[mBJ] BaMgSiS4 in P21/m, Sb incorporated on the Mg sublattice, 1 in 4: net spin moment of the cell = 1 μB, largest spin moment on one atom = 0.371 μB
[r²SCAN+rVV10] stannite-type AZTS, Nb incorporated on the Sn sublattice, 1 in 4: net spin moment of the cell = 0.927 μB, largest spin moment on one atom = 0.588 μB
[r²SCAN+D3(BJ)] BiTe2Br4 in P-1, Sb incorporated on the Te sublattice (site 2 of 2), 1 in 8: net spin moment of the cell = 1 μB, largest spin moment on one atom = 0.305 μB
[r²SCAN+rVV10] CaV2O5 in Pmmn, N incorporated on the O sublattice (next to 1 V), 1 in 20 (remark: not the ground state): net spin moment of the cell = 7 μB, largest spin moment on one atom = 0.777 μB
[MS1] L12 Fe3Pt in Pm-3m, Ag incorporated on the Fe sublattice, 1 in 24 (remark: doubtful): net spin moment of the cell = 69.25 μB
[N12] wolframite-type InVO4 in P2/c, Se substituting for In, 1 in 8: net spin moment of the cell = 0.998 μB, largest spin moment on one atom = 0.741 μB
[rev-vdW-DF2] 2H-tungsten(IV) selenide, Mg incorporated on the W sublattice, 1 in 8 (remark: doubtful): net spin moment of the cell = 0.162 μB, largest spin moment on one atom = 0.018 μB
[r²SCAN] Na2H4AlO4Cl in P4/nmm, neutral Na-on-Al antisite defect, 48-atom cell: net spin moment of the cell = 2 μB, largest spin moment on one atom = 0.190 μB